Simulation summary

According to r²SCAN+rVV10, Si2H6 adsorbed on H-terminated Si(100)-(2×1) with one H per dimer atom (coverage 0.85 per nm², intact) has a deformation energy of the surface of 0.01 eV, a deformation energy of the adsorbate of 0.05 eV, an interaction energy of the deformed adsorbate and surface of -0.40 eV and a nonlocal dispersion term of the adsorption energy of -0.26 eV.

At the r²SCAN+rVV10 level, TiCl4 on the GaN(10-10) surface, terminated by F on the outermost Ga and H on the outermost N, one per atom (coverage 1.01 per nm², intact) (remark: at best metastable, as a reacted form is lower in r2SCAN+rVV10) shows a deformation energy of the surface of 0.19 eV, a deformation energy of the adsorbate of 1.00 eV, an interaction energy of the deformed adsorbate and surface of -2.30 eV, a nonlocal dispersion term of the adsorption energy of -0.46 eV, a zero-point energy change on adsorption of 0.02 eV and a highest harmonic wavenumber of the adsorbate of 457 cm-1.

According to r²SCAN+rVV10, dried amorphous SiO2 with strained, exposed Si sites, 1.4 free OH/nm² and adsorbed CF2 (coverage 0.69 per nm², intact) (remark: one small patch, and a learned potential made the glass; the surface is metastable, as it has a lower form; at best metastable, as a reacted form is lower in r2SCAN+rVV10) has a deformation energy of the surface of 0.02 eV, a deformation energy of the adsorbate of 0.01 eV, an interaction energy of the deformed adsorbate and surface of -0.45 eV, a nonlocal dispersion term of the adsorption energy of -0.12 eV, a zero-point energy change on adsorption of 0.04 eV and a highest harmonic wavenumber of the adsorbate of 1259 cm-1.

According to r²SCAN+rVV10, adsorbed HCHO on bare Ru(0001) (coverage 0.99 per nm², intact) has a deformation energy of the surface of 0.11 eV, a deformation energy of the adsorbate of 1.94 eV, an interaction energy of the deformed adsorbate and surface of -3.64 eV, a nonlocal dispersion term of the adsorption energy of -0.26 eV, a zero-point energy change on adsorption of 0.07 eV and a highest harmonic wavenumber of the adsorbate of 3039 cm-1.

According to r²SCAN+rVV10, AlMe2Cl adsorbed on bare diamond(100), with symmetric dimers (2×1) (coverage 0.99 per nm², intact) (remark: partly dissociated, with a bond stretched by over 18%; at best metastable, as a reacted form is lower in r2SCAN+rVV10) has a deformation energy of the surface of 1.47 eV, a deformation energy of the adsorbate of 1.42 eV, an interaction energy of the deformed adsorbate and surface of -4.59 eV and a nonlocal dispersion term of the adsorption energy of -0.47 eV.

According to r²SCAN+rVV10, benzene adsorbed on hydroxylated α-Al2O3(0001), with 15.3 bridging OH per nm² (coverage 0.73 per nm², intact) has a deformation energy of the surface of 0.02 eV, a deformation energy of the adsorbate of 0.00 eV, an interaction energy of the deformed adsorbate and surface of -0.50 eV and a nonlocal dispersion term of the adsorption energy of -0.31 eV.

At the r²SCAN+rVV10 level, SiH4 on the clean rutile GeO2(110) surface (coverage 0.93 per nm², intact) (remark: at best metastable, as a reacted form is lower in r2SCAN+rVV10) shows a deformation energy of the surface of 0.08 eV, a deformation energy of the adsorbate of 0.04 eV, an interaction energy of the deformed adsorbate and surface of -0.64 eV, a nonlocal dispersion term of the adsorption energy of -0.21 eV, a zero-point energy change on adsorption of 0.05 eV and a highest harmonic wavenumber of the adsorbate of 2292 cm-1.

According to r²SCAN+rVV10, SiMe2(NMe2)2 adsorbed on bare RuAl(110) (coverage 1.00 per nm², intact) has a deformation energy of the surface of 0.27 eV, a deformation energy of the adsorbate of 0.90 eV, an interaction energy of the deformed adsorbate and surface of -2.74 eV and a nonlocal dispersion term of the adsorption energy of -0.84 eV.

At the r²SCAN+rVV10 level, HF adsorption on AlN(0001) covered by NH2 on 0.75 and NH3 on 0.25 of the top Al atoms (coverage 1.00 per nm², intact) (remark: the slab has an unscreened polarization field; at best metastable, as a reacted form is lower in r2SCAN+rVV10) shows a deformation energy of the surface of 0.34 eV, a deformation energy of the adsorbate of 0.27 eV, an interaction energy of the deformed adsorbate and surface of -1.09 eV, a nonlocal dispersion term of the adsorption energy of -0.07 eV, a zero-point energy change on adsorption of 0.06 eV and a highest harmonic wavenumber of the adsorbate of 2127 cm-1.

At the r²SCAN+rVV10 level, AlMe3 adsorbed on β-Si3N4(0001) with 6.0 Cl and 6.0 NH per nm² (coverage 0.67 per nm², intact) (remark: at best metastable, as a reacted form is lower in r2SCAN+rVV10) shows a deformation energy of the surface of 0.01 eV, a deformation energy of the adsorbate of 0.02 eV, an interaction energy of the deformed adsorbate and surface of -0.41 eV and a nonlocal dispersion term of the adsorption energy of -0.24 eV.

At the r²SCAN+rVV10 level, butane adsorbed on bare Cu(111) (coverage 1.14 per nm², intact) shows a deformation energy of the surface of 0.00 eV, a deformation energy of the adsorbate of 0.01 eV, an interaction energy of the deformed adsorbate and surface of -0.53 eV and a nonlocal dispersion term of the adsorption energy of -0.35 eV.

According to r²SCAN+rVV10, GaEt3 adsorbed on bare TiN(111), ending in Ti (coverage 1.08 per nm², intact) (remark: the slab's magnetism is unchecked; the slab's magnetism is probably much exaggerated; at best metastable, as a reacted form is lower in r2SCAN+rVV10) has a deformation energy of the surface of 0.07 eV, a deformation energy of the adsorbate of 0.72 eV, an interaction energy of the deformed adsorbate and surface of -3.44 eV and a nonlocal dispersion term of the adsorption energy of -0.72 eV.

At the r²SCAN+rVV10 level, tBuCOOH adsorbed on bare Mo(110) (coverage 0.89 per nm², intact) shows a deformation energy of the surface of 0.19 eV, a deformation energy of the adsorbate of 3.58 eV, an interaction energy of the deformed adsorbate and surface of -5.95 eV and a nonlocal dispersion term of the adsorption energy of -0.60 eV.

According to r²SCAN+rVV10, TiI4-adsorbed hydroxylated m-ZrO2 (-111) surface, 4.5 bridging OH groups/nm² (coverage 0.75 per nm², intact) (remark: a bond of the surface opens) has a deformation energy of the surface of 2.38 eV, a deformation energy of the adsorbate of 2.39 eV, an interaction energy of the deformed adsorbate and surface of -7.39 eV, a nonlocal dispersion term of the adsorption energy of -0.75 eV, a zero-point energy change on adsorption of 0.02 eV and a highest harmonic wavenumber of the adsorbate of 346 cm-1.

According to r²SCAN+rVV10, ZrCl4 over fluorinated c-In2O3(111) (bixbyite, 3.4 F_br per nm²) (coverage 0.56 per nm², intact) (remark: a bond of the surface opens) has a deformation energy of the surface of 2.70 eV, a deformation energy of the adsorbate of 1.93 eV, an interaction energy of the deformed adsorbate and surface of -7.34 eV, a nonlocal dispersion term of the adsorption energy of -0.58 eV, a zero-point energy change on adsorption of 0.03 eV and a highest harmonic wavenumber of the adsorbate of 512 cm-1.

According to r²SCAN+rVV10, CoCp(CO)2 adsorbed on bare C54-TiSi2(001) (coverage 0.64 per nm², intact) (remark: the thin slab distorts; the surface is metastable, as it has a lower form; at best metastable, as a reacted form is lower in r2SCAN+rVV10; a bond of the surface opens) has a deformation energy of the surface of 0.47 eV, a deformation energy of the adsorbate of 5.35 eV, an interaction energy of the deformed adsorbate and surface of -9.11 eV and a nonlocal dispersion term of the adsorption energy of -0.68 eV.